{"compound": "Cu2WS4 on WSeS", "method": "HSE06 with r²SCAN's spin-orbit shift", "computed band gap Eg of WSeS [eV]": 1.90, "computed band gap Eg of Cu2WS4 [eV]": 2.48}
{"compound": "R-3m PdCoO2(01-12) on Pnma PbBi2S4(001)", "method": "r²SCAN+rVV10", "remark": "this method failed a lab check: work of separation", "interfacial work of separation [J m⁻²]": 0.958}